Simulation summary

compound & space group & method & remark & total-energy difference E − E_P3m1 [meV atom⁻¹] \\
\hline
ordered Cd$_{0.5}$Hg$_{0.5}$Se & P-4m2 & PET-MAD-S 1.6 (machine-learned potential) & - & -0.05 \\
4H-silicon carbide & - & PBEsol & - & -0.13 \\
Ge$_2$Si & I4/mmm & PBE+SOC & doubtful: it includes the strain energy of another functional's geometry & 406.5 \\
zinc-blende GeC & F-43m & LDA (VWN) & doubtful: it includes the strain energy of another functional's geometry & -0.50 \\
ordered CdSe$_{0.5}$Te$_{0.5}$ & P-4m2 & LDA (VWN) & doubtful: it includes the strain energy of another functional's geometry & -6.02 \\
wurtzite ZnS & P63mc & PET-OMat-S (machine-learned potential) & - & 1.81 \\
TlSe-type In$_{0.5}$Ga$_{0.5}$Te & - & LDA & - & 23.27 \\
2H-Si$_{0.5}$Ge$_{0.5}$ & - & PBE & doubtful: it includes the strain energy of another functional's geometry & 15.32 \\
RuCo & Pm-3m & MACE-MPA-0 (machine-learned potential) & - & 203.7 \\
PtCu & Pm-3m & MEAM (force field) & - & 105.0 \\
ordered AlP$_{0.5}$As$_{0.5}$ & P-4m2 & r2SCAN & - & -1.68 \\
SnSi$_2$ & P6/mmm & LDA & doubtful: it includes the strain energy of another functional's geometry & 227.9 \\
CuAu-type In$_{0.5}$Ga$_{0.5}$As & - & vdW-DF2 & - & -22.36 \\
ScAlN2 & I41/amd & PBE & - & -18.58 \\
ordered ZnS$_{0.5}$Se$_{0.5}$ & R3m & SevenNet-l3i5 (machine-learned potential) & - & -9.17 \\
ordered Si$_{0.5}$Sn$_{0.5}$ & P6$_3$mc & MS2 & doubtful: it includes the strain energy of another functional's geometry & 15.39 \\